Calculated properties

monoclinic Bi1 Ni1 Zr3 (P2_1/m) by r2SCAN meta-GGA -> dip position in the reflection spectrum 420 nm, reflectance at the local minimum of the reflection spectrum 45 %
ScIrCuSn (F-43m) by r2SCAN meta-GGA -> dip position in the reflection spectrum 390 nm, reflectance at the local minimum of the reflection spectrum 38 %
rhombohedral Ca3 Rh2 (R-3) by r2SCAN meta-GGA -> dip position in the reflection spectrum 440 nm, reflectance at the local minimum of the reflection spectrum 45 %
hexagonal S1 Ti1 (P-6m2) by r2SCAN meta-GGA -> dip position in the reflection spectrum 400 nm, reflectance at the local minimum of the reflection spectrum 39 %